{"formula": "Al1 Co3", "sg": "P-3m1, no. 164", "xc": "PBE", "remark": "not the ground state", "total magnetic moment per atom [Bohr magnetons per atom]": 1.03}
{"formula": "Ag1 Bi1 Li2", "sg": "P4/mmm, no. 123", "case": "P4/mmm configuration, 33% heteroatomic pairs", "xc": "LDA", "mass per unit volume [g/cm3]": 7.641, "nearest-neighbor distance averaged over all atoms [Å]": 2.799}
{"formula": "Bi1 Sb1 Se3", "case": "freestanding sheet", "xc": "SCAN", "electron affinity [eV]": 4.88}
{"formula": "chalcopyrite copper gallium sulfide", "case": "Cc input geometry", "xc": "revPBE+D3(BJ)", "energy relative to the I-42d phase [meV/atom]": 0.000}